First-principles data

crystal; symmetry; case; method; remark; energy relative to the P3m1 structure [meV/atom]
beta-silicon carbide; -; -; GGA-PBEsol; doubtful: it includes the strain energy of another functional's geometry; 0.99
wurtzite SiGe; P63mc, no. 186; -; revPBE; -; 8.52
ZrNbN2; I41/amd, no. 141; -; GGA-PBEsol; doubtful: it includes the strain energy of another functional's geometry; -467.3
Y3ScO6; Cmc21; -; GGA-PBE; -; -38.35
L10 iron palladium; -; -; MEAM (force field); -; -84.55
wurtzite GeC; P63mc; started as wurtzite; LDA (VWN); doubtful: it includes the strain energy of another functional's geometry; 2.60
15R-zinc sulfide; R3m, no. 160; -; PBE+D3(BJ); doubtful: it includes the strain energy of another functional's geometry; 0.40
HgMgSe2; R3m, no. 160; -; r²SCAN+rVV10; doubtful: it includes the strain energy of another functional's geometry; 3.27